Computed values

Task: estimate the rMS-RPBEl result for a neutral tin-site vacancy in orthorhombic SnAl$_{2}$O$_{4}$ (Ama2) (42-atom supercell, elemental reference states) (remark: doubtful: it includes the strain energy of another functional's geometry).
Answer: defect formation energy 3.86 eV

Task: estimate the hybrid DFT (HSE06) result for a neutral indium-site vacancy (6-fold site) in monoclinic BaIn$_{4}$Sb$_{2}$ (C2/m) (28-atom supercell, elemental reference states) (remark: doubtful: it includes the strain energy of another functional's geometry).
Answer: defect formation energy 0.42 eV

Q: What does DFT (PBEsol) give for a neutral zirconium-site vacancy (site 3 of 6) in trigonal Zr$_{2}$CN (P3m1) (36-atom supercell, elemental reference states)?
A: The defect formation energy is 6.51 eV.

Q: What does r2SCAN+D3(BJ)-ATM give for neutral zirconium on the magnesium site in tetragonal MgZrGa$_{2}$ (P4/mmm) (32-atom supercell, elemental reference states)?
A: The defect formation energy is 0.23 eV.

Task: estimate the DFT (LDA) result for a neutral carbon-site vacancy (site 1 of 2) in hexagonal Ti$_{6}$TaSiC$_{4}$ (P$\bar{6}$m2) (48-atom supercell, elemental reference states) (remark: doubtful: it includes the strain energy of another functional's geometry).
Answer: defect formation energy 2.42 eV

Task: estimate the PET-OMAD-S (machine-learned potential) result for neutral molybdenum on the titanium site in cubic TiNbMo$_{2}$ (Fm$\bar{3}$m) (32-atom supercell, elemental reference states).
Answer: defect formation energy -0.15 eV

Q: What does DFT (PBEsol) give for a neutral nickel-site vacancy (site 5 of 5) in monoclinic MnPt$_{3}$Ni$_{8}$ (P2/m) (24-atom supercell, elemental reference states)?
A: The defect formation energy is 1.65 eV.

Q: What does r2SCAN+D3(BJ) give for a neutral tellurium-site vacancy (next to 2 Cd and 2 Mg) in orthorhombic Mg$_{2}$Cd$_{3}$Se$_{2}$Te$_{3}$ (Imm2) (30-atom supercell, elemental reference states) (remark: doubtful: it includes the strain energy of another functional's geometry)?
A: The defect formation energy is 3.23 eV.

Task: estimate the DFT (PBEsol) result for a neutral gold-site vacancy (site 4 of 7) in triclinic Pt$_{2}$Au$_{13}$ (P$\bar{1}$) (30-atom supercell, Au-rich conditions).
Answer: defect formation energy 0.76 eV

Task: estimate the hybrid DFT (HSE06) result for neutral selenium on the sulfur site (site 2 of 2) in triclinic Pb$_{8}$S$_{4}$Se$_{3}$Te (P$\bar{1}$) (32-atom supercell, elemental reference states).
Answer: defect formation energy -0.06 eV

Q: What does DFT (PBEsol) give for neutral magnesium on the beryllium site (site 1 of 2) in rhombohedral Mg$_{2}$BeCdS$_{4}$ (R3m) (64-atom supercell, elemental reference states)?
A: The defect formation energy is -1.30 eV.

Task: estimate the DFT (r2SCAN) result for a neutral tin-site vacancy (site 1 of 3) in trigonal AuCu$_{2}$Sn$_{3}$ (P$\bar{3}$m1) (36-atom supercell, elemental reference states).
Answer: defect formation energy 1.56 eV